crystal, symmetry, system, theory, remark, result
Ta(HI)(NH)I2 on N-terminated ε-TaN(10-11), -, -, r²SCAN+rVV10//rev-vdW-DF2, "the same calculation in rev-vdW-DF2 missed its lab check; some starts fell apart, so it may be short-lived", "formation energy (against Ta(s), HI(g), NH3(g) and H2(g)) -6.43 eV"
In2O3 (Ia-3) with F on 4.17% of the O sites (1.9×10²¹ cm⁻³), -, "periodic array of neutral dopants, at the undoped r2SCAN lattice, no spin-orbit coupling", TASK on r²SCAN geometries, not checked against measurements, shift on doping of the lowest level into which the valence band edge splits -0.101 eV; spectral weight of the lowest level into which the valence band edge splits 36 %; shift on doping of the second-lowest level into which the valence band edge splits -0.021 eV; spectral weight of the second-lowest level into which the valence band edge splits 59 %
Au, Fm-3m, "in tension along [111], other stresses relaxed", r2SCAN, past the first instability in r2SCAN, "transverse strain (perpendicular to the load and to [1-10], at 7.5% tensile strain) -2.4 %; transverse strain (perpendicular to the load and to [1-10], at 10% tensile strain) -3.0 %; transverse strain (perpendicular to the load and to [1-10], at 12.5% tensile strain) -3.5 %; transverse strain (perpendicular to the load and to [1-10], at 15% tensile strain) -4.0 %; transverse strain (perpendicular to the load and to [1-10], at 16.7% tensile strain) -4.2 %; transverse strain (perpendicular to the load and to [1-10], at 17.5% tensile strain) -4.3 %"
gaseous InH2(SiMe3), -, name: dihydrido(trimethylsilyl)indium, ωB97X-D3(BJ), -, zero-point energy 3.359 eV